Q: What does r²SCAN give for FeMgSc₂ [P4/mmm]?
A: The ε_2 at 0.5 eV excluding the intraband (Drude) term is 49, the ε_2 at 0.75 eV excluding the intraband (Drude) term is 39, the ε_2 at 1 eV excluding the intraband (Drude) term is 25, the ε_2 at 1.25 eV excluding the intraband (Drude) term is 21, the ε_2 at 1.5 eV excluding the intraband (Drude) term is 17 and the ε_2 at 2 eV excluding the intraband (Drude) term is 18.

Q: What does r²SCAN give for Rh₄SmB₄ [P4₂/nmc]?
A: The ε_2 at 0.5 eV excluding the intraband (Drude) term is 50, the ε_2 at 0.75 eV excluding the intraband (Drude) term is 38, the ε_2 at 1 eV excluding the intraband (Drude) term is 26, the ε_2 at 1.25 eV excluding the intraband (Drude) term is 30, the ε_2 at 1.5 eV excluding the intraband (Drude) term is 28 and the ε_2 at 2 eV excluding the intraband (Drude) term is 19.

Q: What does r²SCAN give for CoFeMnSi [F4̄3m]?
A: The ε_2 at 0.5 eV excluding the intraband (Drude) term is 42, the ε_2 at 0.75 eV excluding the intraband (Drude) term is 51, the ε_2 at 1 eV excluding the intraband (Drude) term is 22, the ε_2 at 1.25 eV excluding the intraband (Drude) term is 21, the ε_2 at 1.5 eV excluding the intraband (Drude) term is 21 and the ε_2 at 2 eV excluding the intraband (Drude) term is 16.

Task: estimate the r²SCAN result for Cu₂CaSi₂ [I4/mmm].
Answer: ε_2 at 3 eV excluding the intraband (Drude) term 11 and ε_2 at 5 eV excluding the intraband (Drude) term 7.0